monoclinic BiLaOS$_2$ was studied in r2SCAN+rVV10, where its volume equals 22.9 Å³/atom. Within r2SCAN+U, WK$_3$O$_5$ in Pnma, #62 is found to have a volume of 19.8 Å³/atom.